First-principles data

YSc2Rh3Ni6 (C2/m) was studied in HSE12 (remark: doubtful: it relaxed to a cell whose proportions differ from the given one's by over 8%), where its average volume per atom equals 14.5 Å^3/atom.
Within DFT (PBEsol), TiTaNbIr (F4̄3m, #216) is found to have a calculated bandgap energy of 0.00 eV.
Within r2SCAN-L, TaWIr10 (C2/m) is found to have a density of states within about 0.4 eV of the Fermi energy of 0.656 states/eV per atom.
Within DFT (r2SCAN), ZrTi₂CuCd₂ (I4/mmm, #139) (at the lattice parameters of ZrTi₂CuIn₂) is found to have a density of states within about 0.4 eV of the Fermi energy of 0.762 states/eV per atom, a DOS spin polarization near EF of 13.44 % and a maximum spin magnetic moment on a single atom of 1.156 μ_B.
Within PBEsol+DMFT, Hf₂Nb₂CN₃ (Pmmm, #47) is found to have a largest screened d-shell local moment in the paramagnetic phase of 0.087 μ_B, an instantaneous d-shell moment (maximum over sites) of 1.633 μ_B and a m*/m_band of 1.074.
HfV3Ru4 (P4/mmm) was studied in MACE-MPA-0 (machine-learned potential), where its bulk modulus B equals 202 GPa.
Within DFT (PBEsol), Rb2AuCuTe2 (C2/m) is found to have a static εr of 8.8.
Within WC, L12 TiCo₃ is found to have a magnetic moment of 0.68 Bohr magnetons per atom.
Sr₂ScSbO₆ (I4/m, #87) was studied in DFT (r2SCAN), where its calculated bandgap energy equals 4.49 eV.
Within hybrid DFT (HSE06), ordered In₀.₂₅Ga₀.₇₅As (Pmm2, #25) (remark: doubtful: it includes the strain energy of another functional's geometry) is found to have an E_f of -0.43 eV per atom.
SnHfO₄ (Pmmm, #47) (at the lattice parameters of SnGeO₄) was studied in MACE-MPA-0+D3(BJ) (machine-learned potential) (remark: without LO-TO splitting), where its highest-frequency Γ mode without LO–TO splitting equals 915 cm⁻¹.
Within rVV10, NiO₂F₂ (P1̄, #2) (at the lattice parameters of PdO₂F₂) (remark: without LO-TO splitting) is found to have a highest-frequency Γ mode without LO–TO splitting of 1207 cm⁻¹.